DFT results

MnCoPtAl [F-43m], (110) surface, 6.3 Å film | r2SCAN | mean nearest-neighbour (NN) spacing: 2.534 Å | z<sub>max</sub> − z<sub>min</sub> of the slab's atomic positions: 4.458 Å | min. internuclear distance: 2.464 Å
Zr2NiS4 [Cm], (010) surface, 7.3 Å film | r2SCAN | EA: 4.08 eV
MoNi<sub>2</sub>Zn, (110) slab, about 7 Å thick | PBEsol | a: 3.707 Å | unit cell dimension b: 7.044 Å | mean nearest-neighbour (NN) spacing: 2.469 Å | thickness between the outermost atoms: 5.832 Å
Ti<sub>2</sub>TaB<sub>6</sub> [P-31m], neutral Ta antisite on the Ti site, 54-atom cell | PBEsol | electronic DOS in a window of about ±0.4 eV centered on the Fermi energy: 0.220 states/eV per atom
CrRh<sub>3</sub> [I4/mmm], (100) slab, 7.5 Å film | PBEsol | calculated band gap: 0.00 eV
V<sub>2</sub>Ru<sub>4</sub>GaSi [P4<sub>2</sub>/mmc] | MS2 | net magnetization: 0.09 Bohr magnetons per atom
Be<sub>4</sub>FeSi [F-43m], Re dopant on a Fe site, 1 in 8 | MS2 | calculated largest E<sub>g</sub> near the Fermi energy: 0.389 eV | calculated ε(lowest unoccupied) − ε(highest occupied): 0.000 eV
MoCo<sub>8</sub> [I4/mmm] | HSE06 | maximum local spin moment: 1.986 μB
MgLa<sub>3</sub>AlS<sub>7</sub> [P6<sub>3</sub>], Br dopant on a S site (site 3 of 3), 1 in 14 | LDA (remark: doubtful) | cell spin magnetic moment: 0.198 μB | maximum local spin moment: 0.049 μB
Ga2Se2Te [I41md], Hg substituting for Ga, 1 in 16 | HSE06 | calculated largest E<sub>g</sub> near the Fermi energy: 2.097 eV | cell spin magnetic moment: 1 μB | maximum local spin moment: 0.293 μB
TiTaSb [I4/mmm], (100) surface, 8.0 Å film | HISS | electron work function: 4.15 eV
BeAs<sub>2</sub> [P2<sub>1</sub>/c] | r2SCAN | mean atomic volume: 19.3 Å^3/atom
Sc<sub>3</sub>CoAl<sub>3</sub>Sn<sub>2</sub> [P31m], neutral C in an interstitial position, 27-atom cell, from the pure elements | AM05 (remark: doubtful: it includes the strain energy of another functional's geometry) | ΔE<sub>f</sub>: 0.53 eV
Zn2SnSe4 [P-42m], neutral Zn interstitial, 28-atom cell | HLE16 | calculated ε(lowest unoccupied) − ε(highest occupied): 0.000 eV
BaSrPdAl [R3m], (11-20) slab, 4.4 Å film | r2SCAN+D3(BJ) | surface energy γ: 0.62 J/m^2
Pb<sub>2</sub>CdTe<sub>3</sub> [Immm], (001) slab, 6.6 Å film | HISS | IP: 4.56 eV
ordered In<sub>0.875</sub>Al<sub>0.125</sub>As [Pmm2], Si dopant on an As site (site 5 of 6), 6.25% Si | r2SCAN+D3(BJ)-ATM | calculated largest E<sub>g</sub> near the Fermi energy: 0.352 eV | calculated ε(lowest unoccupied) − ε(highest occupied): 0.000 eV
MgHfNiZn [F-43m], (110) slab, 11.1 Å film | r2SCAN | surface energy γ: 1.61 J/m^2
Y<sub>5</sub>InTe<sub>4</sub>, (001) slab, about 9 Å thick (on the ordered crystal's own axes) | r2SCAN | electronic DOS in a window of about ±0.2 eV centered on the Fermi energy: 0.375 states/eV per atom
L12 PtCu<sub>3</sub> | r2SCAN+rVV10 (remark: doubtful: the average over energy may be far from the value at the Fermi level itself, and can even change the other way) | electronic DOS in a window of about ±0.4 eV centered on the Fermi energy: 0.467 states/eV per atom
Co<sub>3</sub>Al<sub>4</sub> [R-3m], (10-11) slab, 6.8 Å film | r2SCAN+rVV10 | electron work function: 4.12 eV
WAl<sub>5</sub> [P6<sub>3</sub>22], Sb dopant on a W site, 1 in 8 | PET-OMat-S (machine-learned potential) | energy of substitution: 3.27 eV
SrLaNiO<sub>4</sub> [Cmcm], Ti dopant on a La site, 1 in 4 | r2SCAN (remark: doubtful: the result may have an error that comes from the set-up or the analysis) | mean dopant-site bond length (CN = 9): 2.388 Å
Al6BAs7 [R3m], neutral B vacancy, 56-atom cell | HSE06 | cell spin magnetic moment: 1 μB | maximum local spin moment: 0.074 μB